SnBi intermetallic in P4/nmm by r2SCAN+rVV10 => volume 31.0 Å³ per atom
Nb3SeI3Br4 in P3m1 by r2SCAN+rVV10 shifted to the HSE06 gap => calculated onset above band gap 0.00 eV, onset of direct absorption at 10 per μm 1.71 eV, direct absorption at 589 nm 12 per μm, efficiency of an ideal solar cell 0.5 μm thick by direct absorption 32.1 %
yttrium silver sulfide (Y4AgS2) in Cmcm by r2SCAN => energy of formation -1.41 eV per atom
cesium osmium fluoride (CsOsF8) in P4/nmm by r2SCAN => sizes of spin moments (with spin-orbit coupling, Os) 0.47 μB
KNaNbBr6 in P-31c by r2SCAN+rVV10 => mean electron mass 3.60 electron masses
barium iron oxide (BaFe4O7) in P63/m by HSE06 => calculated band gap 3.29 eV
Sc5Sb4Se in Immm by r2SCAN => field gradient Vzz (Se) -2.03 ×10²¹ V/m², field gradient's asymmetry (Se) 0.44
LiCrSi2O6 in P21/c by r2SCAN+U => net moment 0.00 μB per atom
LiHSO4 in P21/c by r2SCAN+rVV10 => electrons per atom (filled shells, H 1s) 0.4, band centre from the valence band top (filled shells, H 1s) -8.09 eV, electrons per atom (filled shells, S 3p) 1.3, band centre from the valence band top (filled shells, S 3p) -6.02 eV, electrons per atom (filled shells, O 2p) 4.9, band centre from the valence band top (filled shells, O 2p) -2.76 eV
samarium ruthenium germanide (Sm3Ru4Ge13) in Pm-3n by r2SCAN => energy of formation -0.43 eV per atom
perovskite rubidium calcium hydride by r2SCAN shifted to the HSE06 gap => onset of direct absorption at 10 per μm 4.65 eV, direct absorption at 589 nm 0.00 per μm, efficiency of an ideal solar cell 0.5 μm thick by direct absorption 0.0 %
Ta2W5Mo in Pbam by r2SCAN => resistivity times mean free path along worst axis 14.3 ×10⁻¹⁶ Ω m²
monocelsian (barium aluminosilicate) by r2SCAN => mean Bader basin volume (Ba) 25.8 Å³, mean Bader basin volume (Al) 3.5 Å³, mean Bader basin volume (Si) 2.8 Å³, mean Bader basin volume (O) 18.3 Å³
Ta6MnAl in Pm-3 by r2SCAN => volume 17.1 Å³ per atom
gold gallium selenide (AuGaSe2) in I-42m by r2SCAN => r2SCAN gap without the coupling 1.59 eV
chromium(II) phosphate in P21/c by r2SCAN+U => distance to the next valence band of its spin 0.00 eV
Sc3Pd2PtIn3 in P-62m by r2SCAN => interband ε2 (3 eV) 13, interband ε2 (5 eV) 8.8
magnesium tantalum rhodium antimonide (MgTa2Rh3Sb3) in Cc by r2SCAN => mean Bader basin volume (Mg) 6.0 Å³, mean Bader basin volume (Ta) 15.6 Å³, mean Bader basin volume (Rh) 21.6 Å³, mean Bader basin volume (Sb) 25.0 Å³
Tb2CuB8O16 in P21/c by r2SCAN => hole mass (along b) 4.7 m_e, hole mass (along c) 12 m_e
Ca12P5N2 in C2/m by r2SCAN+rVV10 => magnetisation 0.069 T, spin polarisation at Fermi level 89 %
barium bismuth plutonium oxide (Ba2BiPuO6) in C2/m by HSE06 => calculated least direct gap 2.41 eV
AgAu6In in Amm2 by r2SCAN => energy of formation -0.08 eV per atom
thallium iron fluoride (TlFe3F9) in Amm2 by r2SCAN+U shifted to the HSE06 gap => refractive index at long wavelengths 1.66, electronic permittivity 2.75, refractive index at 589 nm 1.73, birefringence at long wavelengths 0.052, birefringence at 589 nm 0.099, onset of direct absorption at 1 per μm 1.29 eV
Mn17Si2C4 in P21/m by r2SCAN => elastic constant (C44) 94.0 GPa, elastic constant (C55) 89.5 GPa, elastic constant (C66) 80.2 GPa, elastic constant (C15) -3.1 GPa, elastic constant (C25) -17.3 GPa, elastic constant (C35) -5.6 GPa